Simulation summary

PBEsol gives Pt substituting for Ni (12-fold site) in CeNi9Si2 in I41/amd (1 in 18) a density of states within about 0.4 eV of the Fermi energy of 1.226 states/eV per atom.
r2SCAN gives a neutral hafnium monovacancy (VHf) in CaHfCu4Al2 in No. 187 (calculated in a cell of 32 atoms) a density of states within about 0.4 eV of the Fermi energy of 0.416 states/eV per atom.